Calculations on a hafnium–oxygen divacancy in ordered Hf0.5Zr0.5O2 (space group Pc, #7) (polar orthorhombic phase, Hf and Zr in alternate (001) planes, charge -3, spin 1/2, on the O site with 2 Hf and 1 Zr at a mean 2.11 Å, about C1 symmetry, nucleus: Zr with 7 O at 2.04 to 2.28 Å, 3.55 Å from the atom with the most spin) with DD-PBE0 on HSE06 geometries (remark: hardly checked against measurements for such a metal; much of the isotropic part may be the PAW potential's error; the isotropic part is numerically unsure by about 3 MHz; the orbital term is left out, and may be large; the isotropic part lacks core polarization) yield an isotropic ⁹¹Zr hyperfine coupling a of -17.9 MHz.

With DFT-HSE06, we obtain for an aluminum-on-zirconium substitution in monoclinic ZrO2 (space group P21/c, #14) (charge 0, spin 1/2, about C1 symmetry, nucleus: Zr with 7 O at 2.04 to 2.30 Å, 4.77 Å from the atom with the most spin) (remark: a lower, rearranged state exists; the isotropic part is numerically unsure by about 3 MHz; the isotropic part lacks core polarization) an isotropic ⁹¹Zr hyperfine coupling a of -0.28 MHz.

With r2SCAN on HSE06 geometries, we obtain for a vacancy of Si in ZrSiO4 (space group I41/amd) (charge -1, spin 1/2, about C1 symmetry, nucleus: Zr with 8 O at 1.98 to 2.39 Å, 3.21 Å from the atom with the most spin) (remark: the state is in doubt; the isotropic part is numerically unsure by about 3 MHz; the isotropic part lacks core polarization; in a test radical the isotropic part was over 25% off the all-electron value) an isotropic ⁹¹Zr hyperfine coupling a of 3.83 MHz.